Simulation summary

Cd2HgSe2S (space group Cm) / DFT (PBEsol) / elastic Debye temperature: 173.1 K